Simulation summary

- Cl1 Cs2 I3 Sr1 in Immm, on the lattice of Cs2CaI3Cl: DFT (r2SCAN) mean nearest-neighbor separation 3.216 Å, average nearest-neighbor distance at the 2-coordinate Sr site 2.697 Å
- RbYIn2Br6 in R3, on the lattice of RbYIn2Cl6: DFT (PBEsol) mean nearest-neighbor separation 2.865 Å, first-shell ⟨d⟩ at the Br site 2.756 Å
- Cd1 S4 Sn3 in P4/mmm, on the lattice of CdSn3Se4: DFT (r2SCAN) mean nearest-neighbor separation 2.785 Å, average nearest-neighbor distance at the 6-coordinate S site 2.972 Å
- Ba1 O4 Pb3 in I4mm, +1.5% uniaxial strain along [100], other dimensions held: DFT (r2SCAN) mean nearest-neighbor separation 2.346 Å, shortest Ba–neighbor distance in the first coordination shell 2.559 Å, first-shell Ba bond distance (max.) 2.559 Å
- trigonal silver dicyanamide (AgC2N3), +3% uniaxial strain along [1-100], other dimensions held: DFT (r2SCAN) mean nearest-neighbor separation 1.334 Å, shortest N–neighbor distance in the first coordination shell 1.167 Å, first-shell N bond distance (max.) 1.283 Å
- Ir2SbAsSe2 in P21, -2.25% uniaxial strain along [001], other dimensions held: DFT (r2SCAN) mean nearest-neighbor separation 2.486 Å, shortest Sb–neighbor distance in the first coordination shell 2.550 Å, first-shell Sb bond distance (max.) 2.569 Å
- F6 Fr2 Ga1 Na1 in Fm-3m, on the lattice of Fr2NaInF6: hybrid DFT (HSE06) mean nearest-neighbor separation 2.261 Å, average nearest-neighbor distance at the 6-coordinate Ga site 1.931 Å
- As1 Ca4 Cl1 Se2 in I4/mmm, on the lattice of Ca4AsS2Cl: DFT (r2SCAN) mean nearest-neighbor separation 2.860 Å, average nearest-neighbor distance at the 6-coordinate Se site 2.904 Å
- Ba1 Cu3 Rh2 in P6/mmm: DFT (r2SCAN) (remark: doubtful) mean nearest-neighbor separation 2.668 Å, lattice constant a 5.190 Å, average nearest-neighbor distance at the 8-coordinate Cu site 2.605 Å
- In1 Rb1 S2 in I4/mcm, on the lattice of KInS2: DFT (r2SCAN) mean nearest-neighbor separation 2.706 Å, average nearest-neighbor distance at the 10-coordinate Rb site 3.361 Å
- Cu8 Ni1 Pt1 in P4/m, +1.6% biaxial strain in the (001) plane, other dimensions held: DFT (r2SCAN) mean nearest-neighbor separation 2.537 Å, shortest Pt–neighbor distance in the first coordination shell 2.616 Å, first-shell Pt bond distance (max.) 2.627 Å
- ScAgZnAl in F-43m, +3% biaxial strain in the (001) plane, other dimensions held: DFT (r2SCAN) mean nearest-neighbor separation 2.856 Å, shortest Zn–neighbor distance in the first coordination shell 2.856 Å, first-shell Zn bond distance (max.) 2.856 Å
- Al3 Ni2 Pt1 in Cmmm, on the lattice of Ni2CuAl3: DFT (r2SCAN) mean nearest-neighbor separation 2.460 Å, average nearest-neighbor distance at the 14-coordinate Pt site 2.688 Å
- B2 Nb4 Sn1 Te1 in P-6m2, +2.4% uniaxial strain along [11-20], other dimensions held: DFT (r2SCAN) mean nearest-neighbor separation 2.446 Å, shortest B–neighbor distance in the first coordination shell 2.281 Å, first-shell B bond distance (max.) 2.312 Å
- Al1 Ga2 Rh3 in P4/mmm, on the lattice of Co3Ga2Al: DFT (PBEsol) mean nearest-neighbor separation 2.452 Å, average nearest-neighbor distance at the 8-coordinate Rh site 2.454 Å
- Bi2 O6 Te1 in Ccce, on the lattice of Bi2SeO6: DFT (r2SCAN) mean nearest-neighbor separation 2.030 Å, average nearest-neighbor distance at the 4-coordinate Te site 1.823 Å
- Be1 Mg3 Te4 in Cm, -1.5% uniaxial strain along [010], other dimensions held: DFT (r2SCAN) mean nearest-neighbor separation 2.616 Å, shortest Mg–neighbor distance in the first coordination shell 2.736 Å, first-shell Mg bond distance (max.) 2.842 Å
- Al2 As7 Ga2 In3 in R3m, on the lattice of In3Ga2Al2P7: DFT (r2SCAN) mean nearest-neighbor separation 2.408 Å, average nearest-neighbor distance at the 4-coordinate As site 2.452 Å
- C2 Y1 in P6/mmm, on the lattice of YB2: DFT (PBEsol) mean nearest-neighbor separation 2.154 Å, average nearest-neighbor distance at the 3-coordinate C site 1.889 Å
- GeSi3 in P-4m2, +1.5% biaxial strain in the (001) plane, other dimensions held: DFT (r2SCAN) mean nearest-neighbor separation 2.393 Å, shortest Si–neighbor distance in the first coordination shell 2.385 Å, first-shell Si bond distance (max.) 2.418 Å
- Ba3 Bi2 O5 Se1 in P4/mmm, on the lattice of Ba3In2O5Se: DFT (r2SCAN) mean nearest-neighbor separation 2.463 Å, average nearest-neighbor distance at the 5-coordinate Bi site 2.130 Å
- cubic HfV2 in Fd-3m, on the lattice of TaV2: DFT (r2SCAN) mean nearest-neighbor separation 2.655 Å, average nearest-neighbor distance at the 16-coordinate Hf site 2.976 Å
- Gd1 K1 Te2 in R-3m, +1.6% uniaxial strain along [0001], other dimensions held: DFT (PBEsol) mean nearest-neighbor separation 3.202 Å, shortest Te–neighbor distance in the first coordination shell 3.099 Å, first-shell Te bond distance (max.) 3.512 Å
- O1 Pb1 in Pnma, -3% biaxial strain in the (100) plane, other dimensions held: r2SCAN+rVV10 mean nearest-neighbor separation 2.222 Å, shortest Pb–neighbor distance in the first coordination shell 2.222 Å
- hexagonal MnCoGe in P63/mmc, +2.4% biaxial strain in the (10-10) plane, other dimensions held: DFT (r2SCAN) mean nearest-neighbor separation 2.476 Å, shortest Ge–neighbor distance in the first coordination shell 2.360 Å, first-shell Ge bond distance (max.) 2.757 Å
- Al2 Mo5 Pt1 in P-4m2, on the lattice of Mo5CuAl2: DFT (r2SCAN) mean nearest-neighbor separation 2.520 Å, average nearest-neighbor distance at the 14-coordinate Pt site 2.863 Å
- Mo3 S6 Te2 Ti1 in P3m1, +3% biaxial strain in the (0001) plane, other dimensions held: r2SCAN+D3(BJ) mean nearest-neighbor separation 2.494 Å, shortest S–neighbor distance in the first coordination shell 2.438 Å, first-shell S bond distance (max.) 2.462 Å
- Mn2CoGe in F-43m, +1.5% uniaxial strain along [001], other dimensions held: DFT (r2SCAN) mean nearest-neighbor separation 2.590 Å, shortest Mn–neighbor distance in the first coordination shell 2.590 Å, first-shell Mn bond distance (max.) 2.590 Å
- Bi1 Sc2 Se1 in R-3m, on the lattice of In2BiSe: DFT (PBEsol) mean nearest-neighbor separation 2.956 Å, average nearest-neighbor distance at the 6-coordinate Sc site 3.009 Å
- L10 VPt, +4.5% biaxial strain in the (100) plane, other dimensions held: DFT (r2SCAN) mean nearest-neighbor separation 2.684 Å, shortest Pt–neighbor distance in the first coordination shell 2.684 Å, first-shell Pt bond distance (max.) 2.809 Å
- Si in Ia-3, +3% uniaxial strain along [001], other dimensions held: DFT (r2SCAN) mean nearest-neighbor separation 2.325 Å, shortest Si–neighbor distance in the first coordination shell 2.325 Å, first-shell Si bond distance (max.) 2.436 Å
- Al1 C1 Ta1 Zr1 in P6_3mc, on the lattice of TiTaAlC: DFT (r2SCAN) mean nearest-neighbor separation 2.311 Å, average nearest-neighbor distance at the 3-coordinate Zr site 2.224 Å